We ran DFT (r2SCAN) on SrGa2Sn2 (No. 139) and found that its nearest-neighbour bond length d(Ga–Sn) is 2.79 Å and its nearest-neighbour bond length d(Sr–Ga) is 3.63 Å.
When CaLaAu10 (No. 47) is calculated with DFT (r2SCAN), the Au–Au nearest-neighbor distance is 2.76 Å, the nearest-neighbour bond length d(Ca–Au) is 3.16 Å and the nearest-neighbour bond length d(La–Au) is 3.24 Å.
We ran DFT (r2SCAN) on LaYSb2O8 (No. 82) and found that its nearest-neighbour bond length d(Sb–O) is 1.89 Å, its nearest-neighbour bond length d(Y–O) is 2.36 Å and its nearest-neighbour bond length d(La–O) is 2.45 Å.
We ran DFT (r2SCAN) on Y2Cu3Ag (P4mm) and found that its Cu–Cu nearest-neighbor distance is 2.77 Å, its nearest-neighbour bond length d(Y–Cu) is 2.78 Å and its nearest-neighbour bond length d(Cu–Ag) is 2.81 Å.
When KSr2IrH8 (No. 164) is calculated with DFT (r2SCAN), the nearest-neighbour bond length d(Ir–H) is 1.67 Å, the nearest-neighbour bond length d(Sr–H) is 2.43 Å and the nearest-neighbour bond length d(K–H) is 2.94 Å.
We ran DFT (r2SCAN) on Ti4SnN2Se (P-6m2) and found that its nearest-neighbour bond length d(Ti–N) is 2.11 Å, its nearest-neighbour bond length d(Ti–Se) is 2.62 Å and its nearest-neighbour bond length d(Ti–Sn) is 2.95 Å.
We ran DFT (r2SCAN) on Ca2PtAg (No. 11) and found that its nearest-neighbour bond length d(Pt–Ag) is 2.80 Å and its nearest-neighbour bond length d(Ca–Pt) is 3.03 Å.
We ran DFT (r2SCAN) on Ti3Cu4Si2 (No. 189) and found that its nearest-neighbour bond length d(Cu–Si) is 2.32 Å, its Cu–Cu nearest-neighbor distance is 2.43 Å and its nearest-neighbour bond length d(Ti–Cu) is 2.53 Å.
We ran DFT (r2SCAN) on Sc2ZrCo2 (No. 15) and found that its Co–Co nearest-neighbor distance is 2.21 Å, its nearest-neighbour bond length d(Zr–Co) is 2.52 Å and its nearest-neighbour bond length d(Sc–Co) is 2.77 Å.
When Lu2SeS2 (Immm) is calculated with r2SCAN+rVV10, the nearest-neighbour bond length d(Lu–S) is 2.65 Å and the nearest-neighbour bond length d(Lu–Se) is 2.79 Å.
We ran r2SCAN+rVV10 on CsInP2S7 (No. 5) and found that its nearest-neighbour bond length d(P–S) is 2.02 Å, its nearest-neighbour bond length d(In–S) is 2.60 Å and its nearest-neighbour bond length d(Cs–S) is 3.53 Å.
When RuSbTe (Pmn21) is calculated with DFT (r2SCAN), the nearest-neighbour bond length d(Ru–Sb) is 2.62 Å and the nearest-neighbour bond length d(Ru–Te) is 2.64 Å.